According to PET-MAD-S 1.6+D3(BJ) (machine-learned potential), AgCuCdSiS4 (I-4) has a bulk modulus B of 71 GPa.
At the GGA-PBEsol level, Lu4S3O4 (Amm2) shows a bulk modulus B of 108 GPa.
At the HSE06 hybrid DFT level, VMo₄ (R3̄m) shows a bulk modulus B of 276 GPa.
At the GGA-PBEsol level, IrRhAgGa (F4̄3m) shows a bulk modulus B of 218 GPa.
According to GGA-PBEsol, ordered Ga₀.₂Al₀.₈N (I4̄) has a bulk modulus B of 199 GPa.
According to SevenNet-0 (machine-learned potential), ZrNbW₂C₂ (Pm) has a bulk modulus B of 254 GPa.
According to PET-OMAD-S (machine-learned potential), Sr₂PdPtGe₆ (Amm2) has a bulk modulus B of 79 GPa.
At the MACE-MPA-0 (machine-learned potential) level, Mg₂Zr₂Al (I4/mmm) shows a bulk modulus B of 66 GPa.